Calculated properties

When Cd3HgSTe3 (space group Amm2, orthorhombic) is calculated with MACE-MPA-0 (machine-learned potential), the E_form is -0.40 eV per atom.